| formula | case | theory | remark | result |
|---|---|---|---|---|
| glassy Zr₂Al₂O₇ | reaction Al-O + H2O → Al-OH + H-O of one molecule with one Al-O bond, lowest found in a search over such bonds | r2SCAN+rVV10 | this method missed its lab check on reaction energies; a learned potential made the glass; the search is unsure in glasses with a metal; the attacked bond doesn't fully break | energy of the product minus that of the free molecule plus the empty glass -0.86 eV |
| splitting of chemisorbed CH₃NH into adsorbed CH₂NH and a hydrogen adatom on Al-terminated θ-CuAl₂(001) | - | rev-vdW-DF2 | not checked against measurements | ΔrE for separately adsorbed species 0.04 eV |
| hydroxylated monoclinic ZrO2(-111), with 4.5 bridging OH per nm² | reaction AcOH → OAc* + H* (by O-H scission; AcOH = acetic acid), 1.33 nm² cell | rev-vdW-DF2//r2SCAN+rVV10 | not checked against measurements | ΔEr for forming the adsorbed products from the non-interacting reactants -1.24 eV |
| the reaction CH3N(C)CH3* → CH3N(C)CH2* + H* on Co(0001) | - | RPBE//rev-vdW-DF2 | not checked against measurements | ΔrE for separately adsorbed species 0.91 eV |
| reaction Mo((CH3)3CN)2(N(CH3)2)2* + H* → Mo((CH3)3CN)2(N(CH3)2)* + HN(CH3)2* on Mo/N-terminated β-Mo2N(001) | - | RPBE//rev-vdW-DF2 | this method puts whole depositions too far uphill; the program warned about an electronic state | ΔrE for separately adsorbed species -0.82 eV |
| surface reaction HI* + Cl* → HCl* + I* on the W(110) surface | - | RPBE//rev-vdW-DF2 | not checked against measurements | ΔrE for separately adsorbed species -0.16 eV |
| the reaction MoOI* → MoI* + O* on Mo(111) | - | RPBE//rev-vdW-DF2 | this method puts whole depositions too far uphill | ΔrE for separately adsorbed species 0.49 eV |
| reaction MoI4* + SiH3* → MoI3* + SiH3I* on Si-terminated hexagonal MoSi2(10-11) | - | r2SCAN+rVV10//rev-vdW-DF2 | this method puts whole depositions too far uphill; the surface itself rearranges | ΔrE for separately adsorbed species 0.78 eV |
| H₂O* dissociation to OH* and H* on the Ru(0001) surface with 1.9 preadsorbed EtCp ligands per nm² | 1.59 nm² cell | optB88-vdW//rev-vdW-DF2 | not checked against measurements | ΔrE for separately adsorbed species -0.54 eV |
| amorphous HfO₂ with 6.7 OH/nm² | reaction O-H* + Ti(NMe2)4 → O-Ti(NMe2)3* + HNMe2 (Ti(NMe2)4 = tetrakis(dimethylamido)titanium), 1.19 nm² cell | r2SCAN+rVV10 | not checked against measurements; one patch of a glass that a learned potential made; other bonds change too | ΔEr for forming the adsorbed products from the non-interacting reactants -2.64 eV; E(separated products) − E(separated reactants) -1.77 eV; reaction energy for desorption of the gaseous product 0.87 eV |
| a-WO₃ with 4.1 OH/nm² (W native oxide model) | reaction Ru(tmm)(CO)3 → Ru(tmm)(CO)2* + CO (Ru(tmm)(CO)3 = tricarbonyl(trimethylenemethane)ruthenium) at a full inhibitor layer of trimethoxy(propyl)silane (bound by Si(nPr)(OMe)3 + H* → SiC5H13O2* + CH4O; 2.0 per nm²), less one molecule per cell,, 1.46 nm² cell | r2SCAN+rVV10 | not checked against measurements; a structure isn't fully relaxed; one patch of a glass that a learned potential made | ΔEr for forming the adsorbed products from the non-interacting reactants 0.95 eV |
| the reaction RhHF5* → RhF5* + H* on Rh(111) | - | RPBE//rev-vdW-DF2 | this method puts whole depositions too far uphill | ΔrE for separately adsorbed species -0.88 eV |
| reaction H2* + F* → HF* + H* on Si-terminated C54-TiSi2(111) | - | r2SCAN+rVV10//rev-vdW-DF2 | not checked against measurements | ΔrE for separately adsorbed species 0.68 eV |
| *CH₃C(O)O → *CH₃CO + *O over Cu(111) | - | RPBE//rev-vdW-DF2 | not checked against measurements | ΔrE for separately adsorbed species 1.85 eV |
| cleavage of hydrogen from surface-bound AlHCl₂, with AlCl₂ and H both staying adsorbed, on Al₃Ta(110) terminated by aluminum | - | optB88-vdW//rev-vdW-DF2 | this method puts whole depositions too far uphill | ΔrE for separately adsorbed species 0.70 eV |
| otherwise adsorbate-free Si(001)-(2×1) | reaction AsHC(CH3)3* → AsH* + H* + CH2C(CH3)2(g) (β-hydride elimination; the group's β H atom goes to a surface Si atom that is two bonds from its site) at the two atoms of one dimer (Si-AsHC(CH3)3 and Si-H), 2.36 nm² cell | RPBE//r2SCAN+rVV10 | not checked against measurements; a bare dimer is flat rather than buckled in some state | ΔE_rxn (separated products) 0.38 eV; ΔEr to the adsorbed product state, prior to desorption 0.55 eV; energy cost of desorbing the gaseous product from the surface -0.18 eV |
| (0001) surface of GaN, hydrogen-terminated away from the reaction site | reaction CH3* + H* → CH4(g) (recombinative desorption) at two neighbouring top atoms (B-CH3 and Ga-H), H on three top atoms in four, 1.05 nm² cell | ωB97M-V//r2SCAN+rVV10 | not checked against measurements | ΔE_rxn (separated products) 1.49 eV; ΔEr to the adsorbed product state, prior to desorption 1.12 eV; energy cost of desorbing the gaseous product from the surface 0.36 eV |
| CpTiCl3* + AlCl₃* → CpTiCl2* + AlCl₄* on the Al-terminated γ-TiAl(110) surface | - | RPBE//rev-vdW-DF2 | this method puts whole depositions too far uphill; may include the slab's own magnetism | ΔrE for separately adsorbed species 0.00 eV |
| NiSi(010) without adsorbates, in the Pnma convention that takes b as the shortest axis | reaction HfCl4 → HfCl3* + Cl* (with further changes of bonds), 1.13 nm² cell | rev-vdW-DF2//r2SCAN+rVV10 | not checked against measurements; other bonds change too; the product is barely a minimum; the slab has a lower form | ΔEr for forming the adsorbed products from the non-interacting reactants -1.31 eV |
| beta-Si₃N₄ (0001) with 6.0 OH and 6.0 NH groups per nm² | reaction EtOH → OEt* + H* (by O-H scission, opening one of the surface's Si-N bonds; EtOH = ethanol), 1.50 nm² cell | HSE06-D3(BJ)//r2SCAN+rVV10 | not checked against measurements; the slab has a lower form | ΔEr for forming the adsorbed products from the non-interacting reactants 0.40 eV |
| methylated a-SiO₂ slab modeling SiOCH, bearing 2.8 Si-CH₃ groups and 1.4 OH groups per nm² | reaction O-H* + Ru(acac)3 → O-Ru(acac)2* + Hacac (Ru(acac)3 = tris(acetylacetonato)ruthenium) at a full inhibitor layer of (dimethylamino)trimethylsilane (bound by SiMe3(NMe2) + H* → SiC3H9* + C2H7N; 0.7 per nm²), 1.45 nm² cell | rev-vdW-DF2//r2SCAN+rVV10 | not checked against measurements; one patch of a glass that a learned potential made; the separated products may be too high; the slab may have a lower form | E(separated products) − E(separated reactants) 1.37 eV |
| biaxially strained (−3.0%) clean Si(001)-(2×1) | reaction As (second layer) + Si (top layer) → As (top layer) + Si (second layer) (direct exchange between the top two layers; the two bonded atoms swap places directly, with no adatom or vacancy to help), 2.22 nm² cell | RPBE//r2SCAN+rVV10 | not checked against measurements; a bare dimer is flat rather than buckled in some state | reaction energy (negative = exothermic) -0.95 eV |
| the reaction TiCpCl2* + AlH(CH3)2Cl* → TiHCpCl2* + Al(CH3)2Cl* on Al-terminated Al3Ti(110) | - | RPBE//rev-vdW-DF2 | this method puts whole depositions too far uphill; an adsorbate has partly split | ΔrE for separately adsorbed species 0.06 eV |
| glassy Ta₃N₅ | reaction Ta-N + H2O → Ta-OH + H-N of one molecule with one Ta-N bond, at one 1.91 Å bond picked as typical, with the attacked Ta bonded to 4 N, and the leaving N to 3 Ta at angles of 109° and 133° to the bond | r2SCAN on r2SCAN+rVV10 geometries | the same calculation in r2SCAN+rVV10 missed its lab check on reaction energies; a learned potential made the glass; other bonds change too; the search is unsure in glasses with a metal; the molecule splits at another bond first; the attacked bond doesn't fully break | energy of the product minus that of the free molecule plus the empty glass -1.09 eV |